{"compound": "amorphous SiO₂ with a surface concentration of 1.4 free –OH sites/nm²", "system": "etch step (*O)3Si(OH) + H2O(g) → (*O)2Si(OH)2 + *OH (H2O breaking the Si-O back bond, with a neighbouring group of the surface as the proton's relay), at the Si that starts bonded to O at 1.62, O at 1.64, O at 1.64 and O at 1.66 Å, whose 1.64 Å bond breaks, 1.45 nm² cell", "method": "RPBE//r²SCAN+rVV10", "remark": "r2SCAN+rVV10 missed its lab check on barriers; a higher saddle may lie on the way; one patch of a glass that a learned potential made; one site of one small amorphous model; other bonds change too; the barrier may be largely the molecule's release from another site; the surface is metastable, as it has a lower form", "energy barrier from the adsorbed reactants to the transition state [eV]": 2.48, "ΔE‡ measured from the separated reactants [eV]": 1.92, "backward barrier [eV]": 1.95}
{"compound": "clean w-ZnO(101̄0)", "system": "reaction InMe2* → InMe* + Me* (further dissociation; following InMe3 → InMe2* + Me*; the grafted In is bonded to two O of the surface), 1.34 nm² cell", "method": "RPBE//r²SCAN+rVV10", "remark": "not checked against measurements", "activation energy Ea [eV]": 0.36}
{"compound": "W(110), with half a layer of O in threefold hollows (2×1)", "system": "reaction Ti(NMe2)4 → Ti(NMe2)3* + NMe2* (dissociative adsorption), 1.13 nm² cell", "method": "rev-vdW-DF2//r²SCAN+rVV10", "remark": "r2SCAN+rVV10 missed its lab check on barriers", "activation barrier from the adsorbed state [eV]": 0.12, "apparent barrier referenced to separated reactants [eV]": -1.34, "reverse activation barrier Ea(rev) [eV]": 0.83, "effective energy barrier (largest climb from any state to any later state on the path) [eV]": 0.12}
{"compound": "(001)-oriented tetragonal SrTiO₃ with a clean TiO₂-terminated surface", "system": "etch step CCl4(g) → CCl3 (on 2 Ti) + Cl (on 1 Ti), where the CCl3 is held only through its Cl, with no bond from its C to the surface (CCl4 breaking its C-Cl bond), 1.21 nm² cell", "method": "rev-vdW-DF2//r²SCAN+rVV10", "remark": "not checked against measurements; a spin crossing wasn't calculated; the saddle may be that of another motion", "intrinsic activation energy (relative to the adsorbed reactant) [eV]": 1.00, "energy of the TS referenced to the separated reactants [eV]": 0.45, "barrier height for the reverse reaction [eV]": 0.05, "overall activation barrier (maximum energy increase from any state to a subsequent one) [eV]": 1.00}
{"compound": "clean InN(10-10)", "system": "reaction N2H4(g) → NH2* + NH2* (dissociative adsorption; NH2 goes to the N atom and NH2 to the In atom) at two top atoms that face each other across a trough (bare In and bare N), 1.61 nm² cell", "method": "r²SCAN+rVV10", "remark": "this method missed its lab check on barriers; a barrierless path may exist", "activation barrier from the adsorbed state [eV]": 2.00, "apparent barrier referenced to separated reactants [eV]": 0.08, "reverse activation barrier Ea(rev) [eV]": 2.08}
{"compound": "Si(111) with one Cl on each top Si atom", "system": "etch step F(g) → F (on the site's own Si), with none of the surface's bonds parted (the first reaction of F• near the Si-Si back bond of (*Si)3SiCl), 1.15 nm² cell", "method": "rev-vdW-DF2//r²SCAN+rVV10", "remark": "r2SCAN+rVV10 missed its lab check on barriers; another bond may react more easily; its electronic state is in doubt; semilocal DFT tends to lower or remove radicals' barriers; the etchant has already bound at the start; the saddle may be that of another motion", "barrier height measured from the initial state of the reaction path [eV]": 0.31, "energy of the TS referenced to the separated reactants [eV]": -2.93}
{"compound": "α-AlF₃(011̄2) with one extra AlF₃ formula unit", "system": "ligand transfer F* + HI → I* + HF, which hands I to the added Al atom (originally bonded to 5 F), 1.92 nm² cell", "method": "rev-vdW-DF2//r²SCAN+rVV10", "remark": "r2SCAN+rVV10 missed its lab check on barriers; the barrier may be largely the molecule's release from another site", "intrinsic activation energy (relative to the adsorbed reactant) [eV]": 1.45, "energy of the TS referenced to the separated reactants [eV]": 0.75, "reverse activation energy from the adsorbed products [eV]": 0.70}
{"compound": "hydroxylated monoclinic ZrO2(-111), with 4.5 bridging OH per nm²", "system": "reaction O-Zr(C5H5)(NMe2)2* → O-ZrH(C5H5)(NMe2)* + MeN=CH2 (β-hydride elimination; following O-H* + ZrCp(NMe2)3 → O-Zr(C5H5)(NMe2)2* + HNMe2; the grafted Zr is bonded to two O of the surface), 1.33 nm² cell", "method": "HSE06-D3(BJ)//r²SCAN+rVV10", "remark": "not checked against measurements; a lower path may exist; the saddle may be that of another motion", "activation energy Ea [eV]": 2.33, "reverse activation energy from the adsorbed products [eV]": 1.43}
{"compound": "(0001) surface of β-Si₃N₄ with 6.0 NH₂ nm⁻² and 6.0 NH nm⁻²", "system": "etch step (*N)2(*NH)SiF + HF(g) → (*N)2SiF2···*NH2 (HF adding across the Si-N back bond (to *NH)), 1.50 nm² cell", "method": "HSE06-D3(BJ)//r²SCAN+rVV10", "remark": "r2SCAN+rVV10 missed its lab check on barriers", "intrinsic activation energy (relative to the adsorbed reactant) [eV]": 1.46, "energy of the TS referenced to the separated reactants [eV]": 0.75, "barrier height for the reverse reaction [eV]": 0.48}
{"compound": "otherwise Cl-terminated Ge(001)-(2×1)", "system": "reaction SiH3Cl(g) → SiH3* + Cl* (dissociative adsorption) at the two atoms of one dimer (bare Ge and bare Ge), 2.56 nm² cell", "method": "RPBE//r²SCAN+rVV10", "remark": "r2SCAN+rVV10 missed its lab check on barriers", "activation barrier from the adsorbed state [eV]": 0.74, "apparent barrier referenced to separated reactants [eV]": 0.68, "reverse activation barrier Ea(rev) [eV]": 1.26}
{"compound": "a-Si:H with C_H = 10 at.% (simulation cell: H₁₂Si₁₀₈)", "system": "reaction Si-H + H2S → Si-SH + H2 of one molecule with one Si-H bond, at one 1.49 Å bond picked as typical, with the attacked Si bonded to 2 H and 2 Si, and the leaving H to 1 Si", "method": "PBE0-D3(BJ) on r²SCAN+rVV10 geometries", "remark": "barely checked against measurements; a learned potential made the glass; probably about 0.2 eV too low, to judge by coupled cluster on molecules", "energy barrier relative to the most stable pre-reaction complex at the bond [eV]": 1.53}
{"compound": "GaN(10-10), with one F on each top Ga and one H on each top N", "system": "etch step *GaF + *NH + HF(g) + H2O(g) → *GaF-F + *NH-H + H2O(g) (HF splitting its H-F bond over GaF and NH, with H2O as the proton's relay), 0.99 nm² cell", "method": "RPBE//r²SCAN+rVV10", "remark": "not checked against measurements; a higher saddle may lie on the way; the saddle covers only a later part of the step", "energy barrier from the adsorbed reactants to the transition state [eV]": 2.21, "ΔE‡ measured from the separated reactants [eV]": 1.58, "overall barrier height (greatest energy of any state above any preceding one, desorption steps included) [eV]": 2.21}
{"compound": "bare AlN(10-10)", "system": "reaction MeOH → OMe* + H* (dissociative adsorption), 0.93 nm² cell", "method": "ωB97M-V//r²SCAN+rVV10", "remark": "r2SCAN+rVV10 missed its lab check on barriers", "activation barrier from the adsorbed state [eV]": 0.15, "apparent barrier referenced to separated reactants [eV]": -1.47, "reverse activation barrier Ea(rev) [eV]": 1.64}
{"compound": "a-GeS₂", "system": "reaction Ge-S + H2 → Ge-H + H-S of one molecule with one Ge-S bond, at the bond with the lowest transition state found", "method": "r²SCAN on r²SCAN+rVV10 geometries", "remark": "barely checked against measurements; a learned potential made the glass; probably about 0.2 eV too low, to judge by coupled cluster on molecules; a higher saddle may lie on the way", "energy barrier relative to the most stable pre-reaction complex at the bond [eV]": 0.63}
{"compound": "rutile-structured SnO₂(110) after surface fluorination to 9.3 F/nm²", "system": "ligand transfer F* + SiHCl(CH3)2 → Cl* + SiHF(CH3)2, which hands Cl to a top Sn atom (originally bonded to 5 O and 1 F), 1.29 nm² cell", "method": "HSE06-D3(BJ)//r²SCAN+rVV10", "remark": "r2SCAN+rVV10 missed its lab check on barriers; a lower path may exist; sensitive to the slab's thickness", "intrinsic activation energy (relative to the adsorbed reactant) [eV]": 1.17, "energy of the TS referenced to the separated reactants [eV]": 0.65, "reverse activation energy from the adsorbed products [eV]": 1.87, "overall barrier height with desorption, max(Ej − Ei) for state j after state i [eV]": 1.17}
{"compound": "hydroxylated α-Al₂O₃(0001) surface (15.3 bridging OH nm⁻²)", "system": "reaction O-H* + Cu(acac)2 → O-Cu(acac)* + Hacac (first ligand exchange), 1.37 nm² cell", "method": "rev-vdW-DF2//r²SCAN+rVV10", "remark": "r2SCAN+rVV10 missed its lab check on barriers; a lower path may exist; the saddle may be that of another motion", "activation barrier from the adsorbed state [eV]": 1.62, "apparent barrier referenced to separated reactants [eV]": 0.00, "reverse activation energy from the adsorbed products [eV]": 0.38, "overall kinetic barrier for reaction and desorption (largest cumulative climb between any state and a later one) [eV]": 2.06}
{"compound": "bare m-HfO₂(1̄11) surface", "system": "etch step *HfCl + HCl(g) → *HfCl-Cl + H (on 1 O), where Cl is shared with Hf (HCl splitting its H-Cl bond; once the site has reacted with 1 HCl), 1.31 nm² cell", "method": "r²SCAN+rVV10", "remark": "not checked against measurements; a higher saddle may lie on the way; a lower path may exist; the saddle covers only a later part of the step", "barrier height measured from the initial state of the reaction path [eV]": 0.43, "energy of the TS referenced to the separated reactants [eV]": -0.76}
{"compound": "a-Hf₂Si₂O₅N₂", "system": "reaction Si-O + H2 → Si-H + H-O of one molecule with one Si-O bond, at the bond with the lowest transition state found", "method": "r²SCAN+rVV10", "remark": "barely checked against measurements; a learned potential made the glass; probably about 0.2 eV too low, to judge by coupled cluster on molecules; the search is unsure in glasses with a metal; the attacked bond doesn't fully break; a higher saddle may lie on the way; includes the molecule's move from another atom, where it may react more easily", "energy barrier relative to the most stable pre-reaction complex at the bond [eV]": 0.79}
{"compound": "bare Rh(111)", "system": "etch step CF4(g) → CF3 (on 1 Rh) + F (on 3 Rh) (CF4 breaking its C-F bond), 0.99 nm² cell", "method": "rev-vdW-DF2//r²SCAN+rVV10", "remark": "not checked against measurements; its electronic state is in doubt; r2SCAN+rVV10's magnetism here may be an artefact", "intrinsic activation energy (relative to the adsorbed reactant) [eV]": 1.95, "energy of the TS referenced to the separated reactants [eV]": 1.81, "barrier height for the reverse reaction [eV]": 2.08, "overall activation barrier (maximum energy increase from any state to a subsequent one) [eV]": 1.95}
{"compound": "bare ZrN(100)", "system": "etch step CF4(g) → CF3 (on 2 Zr) + F (on 1 Zr) (CF4 breaking its C-F bond), 1.36 nm² cell", "method": "rev-vdW-DF2//r²SCAN+rVV10", "remark": "not checked against measurements; its electronic state is in doubt", "intrinsic activation energy (relative to the adsorbed reactant) [eV]": 0.55, "energy of the TS referenced to the separated reactants [eV]": 0.34, "barrier height for the reverse reaction [eV]": 3.73, "overall activation barrier (maximum energy increase from any state to a subsequent one) [eV]": 0.55}
{"compound": "bare GaAs(110)", "system": "etch step *GaF + HF(g) → *GaF-F + H (on 1 As) (HF splitting its H-F bond; once the site has reacted with 1 HF), 1.35 nm² cell", "method": "HSE06-D3(BJ)//r²SCAN+rVV10", "remark": "not checked against measurements; a higher saddle may lie on the way; the saddle covers only a later part of the step", "energy barrier from the adsorbed reactants to the transition state [eV]": 0.90, "ΔE‡ measured from the separated reactants [eV]": 0.05}
{"compound": "Cl-covered Ge(001)-2×1", "system": "reaction BH3(g) + Cl* → BH2* + HCl(g) (exchange with a surface group; the two bonds swap partners) at a surface Sn atom next to Ge, 2.56 nm² cell", "method": "rev-vdW-DF2//r²SCAN+rVV10", "remark": "not checked against measurements; the saddle covers only part of the step", "activation barrier from the adsorbed state [eV]": 0.69, "apparent barrier referenced to separated reactants [eV]": 0.24, "overall kinetic barrier for reaction and desorption (largest cumulative climb between any state and a later one) [eV]": 0.69}
{"compound": "clean InAs (110)", "system": "reaction Bi (adatom) + As (top layer) → Bi (top layer) + As (adatom) (an adatom's exchange into the top layer), 1.57 nm² cell", "method": "rev-vdW-DF2//r²SCAN+rVV10", "remark": "not checked against measurements", "activation energy Ea [eV]": 0.74, "reverse barrier height with respect to an intermediate [eV]": 0.44}
{"compound": "clean C(100)-(2×1) diamond with symmetric dimers", "system": "etch step CF4(g) → CF3 (on 1 C) + F (on 1 C) (CF4 breaking its C-F bond), 1.01 nm² cell", "method": "rev-vdW-DF2//r²SCAN+rVV10", "remark": "not checked against measurements; its electronic state is in doubt; r2SCAN+rVV10's magnetism here may be an artefact", "energy barrier from the adsorbed reactants to the transition state [eV]": 1.93, "ΔE‡ measured from the separated reactants [eV]": 1.74, "backward barrier [eV]": 3.45, "overall reaction barrier, taken as the greatest climb from any state to one after it [eV]": 1.93}
{"compound": "clean (010) face of beta-Ga₂O₃", "system": "etch step *OH + *OH → *O + H2O(g) (H2O forming from OH and a neighbouring OH; once the site has reacted with 2 HCl), 1.37 nm² cell", "method": "HSE06-D3(BJ)//r²SCAN+rVV10", "remark": "not checked against measurements; a higher saddle may lie on the way; the initial surface may have a lower form; the saddle covers only a later part of the step; the surface is metastable, as it has a lower form", "reaction barrier [eV]": 1.49}
{"compound": "a-HfSiO₄", "system": "reaction Si-O + NH3 → Si-NH2 + H-O of one molecule with one Si-O bond, at one 1.59 Å bond picked for a low transition state, with the attacked Si bonded to 4 O, and the leaving O to 1 Si and 1 Hf at an angle of 117° to the bond", "method": "r²SCAN+rVV10", "remark": "barely checked against measurements; a learned potential made the glass; other bonds change too; probably about 0.2 eV too low, to judge by coupled cluster on molecules; the search is unsure in glasses with a metal; includes the molecule's move from another atom, where it may react more easily; the attacked bond doesn't fully break", "energy barrier relative to the most stable pre-reaction complex at the bond [eV]": 1.67}
{"compound": "(100)-(2×1) Si₀.₅Ge₀.₅ with one Cl on each dimer atom", "system": "etch step (*Ge)(*Si)(*SiCl)GeCl + Cl(g) → (*Si)(*SiCl)GeCl2 + *Ge• (Cl• breaking the Ge-Ge back bond), at a site where one Ge atom starts bonded to Cl at 2.16, Si at 2.41, Si at 2.47, Ge at 2.44 Å, 1.22 nm² cell", "method": "RPBE//r²SCAN+rVV10", "remark": "r2SCAN+rVV10 missed its lab check on barriers; a structure isn't fully relaxed; its electronic state is in doubt; one random arrangement of the alloy; other bonds change too; semilocal DFT tends to lower or remove radicals' barriers; the saddle may be that of another motion", "E_act relative to an intermediate state [eV]": 0.37, "energy barrier of the back reaction from an intermediate [eV]": 1.04, "overall activation barrier (maximum energy increase from any state to a subsequent one) [eV]": 0.37}